{"compound": "orthorhombic Ca2Au2Zn", "space_group": "Immm, no. 71", "method": "r2SCAN", "bulk modulus [GPa]": 62}
{"compound": "NdAu2In", "space_group": "Fm-3m", "method": "r2SCAN", "bulk modulus [GPa]": 93}